DFT results

| Crystal | Symmetry | Case | Method | Remark | Result |
|---|---|---|---|---|---|
| AlP2O6F | C2/c | - | r²SCAN | has imaginary modes; without LO-TO splitting | highest zone-center phonon 1392 cm-1 |
| Sr2YMnS5 | Cmc21, #36 | at 300 K | r²SCAN | - | lattice thermal conductivity (a) 2.6 W/(m K); lattice thermal conductivity (b) 0.71 W/(m K); lattice thermal conductivity (c) 0.96 W/(m K) |
| Sr2InGaS5 | Cmc21, #36 | valence-band holes | HSE06 with spin–orbit coupling | - | Seebeck coefficient at 600 K (doping 1e+18 per cm³) 719 μV/K; Seebeck coefficient at 600 K (doping 1e+19 per cm³) 521 μV/K; Seebeck coefficient at 600 K (doping 1e+20 per cm³) 328 μV/K; Seebeck coefficient at 600 K (doping 1e+21 per cm³) 159 μV/K |
| Mg3Sn2O7 | Cmc21, #36 | - | r²SCAN | - | energy above hull 70 meV/atom; cohesive energy 4.99 eV/atom; density 5.30 g/cm³; formation energy with spin-orbit coupling -2.356 eV/atom |
| Mg2HgCdSe4 | I-42m | - | r2SCAN with spin–orbit coupling | - | undoped Seebeck coefficient (a, 900 K) -592 μV/K; undoped Seebeck coefficient (c, 900 K) -624 μV/K |
| ErOF | R-3m, #166 | - | r²SCAN | - | static dielectric constant 12 |
| BaTaO3 | Pm-3m | - | r²SCAN | - | nearest neighbours (Ta–O) 2.05 Å; nearest neighbours (Ba–O) 2.89 Å |
| K2LiAlP2 | Ibam | - | r²SCAN | - | mean phonon frequency (K) 119 cm-1; mean phonon frequency (Li) 316 cm-1; mean phonon frequency (Al) 291 cm-1; mean phonon frequency (P) 233 cm-1 |